DFT results

When the reaction O-H* + MoCp2H2 → O-MoH(C5H5)2* + H2 (MoCp2H2 = bis(cyclopentadienyl)dihydridomolybdenum) on amorphous SiO2 with 4.1 OH/nm² (1.45 nm² cell) is calculated with HSE06-D3(BJ)//r²SCAN+rVV10 (remark: r2SCAN+rVV10 missed its lab check on barriers; a higher saddle may lie on the way; one patch of a glass that a learned potential made; the adsorbed and transition states count from slightly different forms of the surface; the reference surface relaxed to a lower form; the slab has a lower form; the surface rearranged as it relaxed), the barrier height measured from the adsorbed state is 1.62 eV.
We ran optB88-vdW//rev-vdW-DF2 on the reaction ScCp3(g) + 3 Al(CH3)3(g) → Al3Sc(s) + 24/5 CpH(g) + 33/5 H2(g) (remark: this method missed its lab check, putting depositions too far uphill) and found that its reaction energy (electronic) is 6.76 eV, its ΔrG at 200 °C, pi = 1 bar for every gas is 2.23 eV, its ΔrG at 300 °C, pi = 1 bar for every gas is 1.51 eV and its ΔrG at 400 °C, pi = 1 bar for every gas is 0.80 eV.
When the point defect Ni_Mo in MoSi2 (space group I4/mmm, No. 139) is calculated with DFT (PBEsol) (remark: not checked against measurements), the ΔEf relative to the most stable Ni site (Mo-rich limit set by E_f = 0 for a native defect) is 4.23 eV, the ΔEf relative to the most stable Ni site (Si-rich limit set by E_f = 0 for a native defect) is 0.00 eV and the relative formation energy of Ni (most stable site = 0) at chemical potentials midway between the two limits is 0.00 eV.
We ran harmonic transition-state theory on optB88-vdW//rev-vdW-DF2 on the reaction SiClI* → SiI* + Cl* on Ru/Si-terminated CsCl-type RuSi(110) (remark: the same calculation in rev-vdW-DF2 missed its lab check on barriers) and found that its log10 kf(200 °C) in s⁻¹ is 6.7, its log10 kf(300 °C) in s⁻¹ is 7.7, its log10 kf(400 °C) in s⁻¹ is 8.4 and its lg(k_rev/s⁻¹) at 300 °C, site-normalised, unit coverages is 11.5.
When Ni diffusion via vacancies in W2C (space group P-31m, No. 162) (on W's site, paired with a vacancy of W) is calculated with RPBE on r²SCAN geometries (remark: the same calculation in r2SCAN missed its lab check), the Ea for diffusion at constant cv is 2.53 eV.
We ran HSE06 + Boltzmann transport with a constant mean free path on Pd5As (space group C2/m, No. 12) (r2SCAN structure, axes a < b < c) (remark: the same calculation in r2SCAN missed its lab check) and found that its 295 K Hall concentration (unsigned, from the mean Hall coefficient) is 9.34 ×10²² cm⁻³ and its Hall mobility per nanometre of carrier mean free path (T = 295 K) is 0.425 cm²/Vs.
We ran B2GP-PLYP-D3(BJ)//ωB97X-D3(BJ) on the gas-phase ion-pair formation e⁻ + Sb(vinyl)Cl2 → Sb(vinyl)Cl⁺ + Cl⁻ + e⁻ (remark: not checked against measurements) and found that its thermochemical threshold at 0 K is 7.53 eV.
When dissociative electron capture by gaseous Fe(CO)3(PH3) to form the Fe(CO)3⁻ anion and neutral PH3 is calculated with PBE0-D3(BJ)//ωB97X-D3(BJ) (remark: not checked against measurements; a ground state's spin is unsure), the thermochemical threshold at 0 K is -0.36 eV.
We ran DFT (r2SCAN) on AlNi (space group Pm-3m, No. 221) (in tension along [211], other stresses relaxed) and found that its E_strain at tensile strain ε = 1% is 0.8 meV/atom, its E_strain at tensile strain ε = 2.5% is 4.5 meV/atom, its E_strain at tensile strain ε = 5% is 16.5 meV/atom, its E_strain at tensile strain ε = 7.5% is 34.0 meV/atom, its E_strain at tensile strain ε = 10% is 54.7 meV/atom and its E_strain at tensile strain ε = 12.5% is 78.0 meV/atom.
We ran r²SCAN+rVV10 on the etch step (*O)2(*SiF)SiF + F2(g) → (*O)2SiF2 + *SiF2 (F2 breaking the Si-Si dimer bond; O inserted in two of its back bonds) on Si(100)-2×1 with the dangling bond of every dimer atom saturated by one F (1.18 nm² cell) (remark: its k-points omit Γ, so the gap may be too wide) and found that its slab valence band maximum (VBM) including surface states, relative to vacuum, before reaction is -6.78 eV, its pre-reaction lowest unoccupied energy level of the slab with respect to vacuum is -5.24 eV, its highest occupied energy level of the slab relative to vacuum after the reaction step and removal of any gaseous product is -6.79 eV and its E_LUMO − E_vac of the slab (after the step, any gaseous product desorbed) is -5.22 eV.
We ran harmonic transition-state theory on optB88-vdW//rev-vdW-DF2 on CCHCHCHC* → CHCHC* + CHC* on Ru(0001) (remark: the same calculation in rev-vdW-DF2 missed its lab check on barriers) and found that its log10 kf(200 °C) in s⁻¹ is -5.0, its log10 kf(300 °C) in s⁻¹ is -1.8, its log10 kf(400 °C) in s⁻¹ is 0.4 and its lg(k_rev/s⁻¹) at 300 °C, site-normalised, unit coverages is 3.0.
When aqueous [InF2(H2O)4]⁺ (octahedral, singlet) is calculated with B3LYP-D4/C-PCM with no outer waters (remark: a structure keeps a stray imaginary mode), the highest vibrational wavenumber in the harmonic approximation is 3803 1/cm.
When a Ga atom (bonded to 5 O; 2.01 Å from the defect) at an O vacancy (charge +2; the missing O was bonded to 2 In and 2 Ga; nearest metals Ga at 2.0 Å, Ga at 2.3 Å, In at 2.5 Å, In at 2.5 Å and Ga at 3.0 Å) in amorphous InGaZnO4 (cooled at 3 K/ps) is calculated with DFT (r2SCAN) (remark: not checked against measurements; a learned potential made the glass; without the cell's charged background, about 0.2 eV higher per unit of positive charge; with the core hole its sign may differ), the initial-state ΔBE(Ga 1s) vs. the Ga mean in the defect-free film is 0.23 eV and the initial-state Ga 1s core-level binding energy shift relative to the same atom in the defect-free structure is 0.22 eV.
When a short-circuited MoN(0001)/Hf0.5Zr0.5O2(111)/MoN(0001) capacitor with a polar Pca2_1 film and Mo-terminated electrodes (6 cation planes thick, ordered alloy, NiAs-type MoN strained to fit the film, abrupt single-domain model, polarization counted from cubic fluorite) is calculated with HSE06 band edges on the r²SCAN+rVV10 line-up (remark: this method missed its lab check; the electrode is strained by up to 5.4%), the electron SBH at the interface on the tail side of the polarization vector is 1.84 eV, the conduction-band offset from the electrode Fermi level (P toward the interface) is 1.57 eV, the hole Schottky barrier height with polarization pointing away from the interface is 3.91 eV and the depth of the valence-band maximum below the electrode Fermi level (P toward the interface) is 4.17 eV.
When I loss from MgI(OH)⁺ to give Mg(OH)⁺ in the gas phase is calculated with ωB97M-V//ωB97X-D3(BJ) (remark: not checked against measurements), the ΔE of dissociation at 0 K is 1.34 eV.
When an additional aluminum atom in the amorphous Ta3N5 matrix (charge +3, mean over cells' lowest sites) is calculated with DFT (r2SCAN) (remark: this method missed its lab check; a learned potential made the glass), the distance from Al to its nearest neighbor is 1.90 angstrom.